Simulation summary

According to DD-PBE0 on HSE06 geometries, Au replacing Ga (AuGa) in β-gallium(III) oxide (charge +1, spin 1/2, on the Ga site with 6 O at a mean 2.00 Å, about C1 symmetry, nucleus: Ga with 6 O at 1.91 to 2.15 Å, 3.13 Å from the atom with the most spin) (remark: the isotropic part lacks core polarization) has an A_iso(⁶⁹Ga) of -37.3 MHz and a b(⁶⁹Ga) (axial hf term, A∥ = a + 2b) of 0.77 MHz.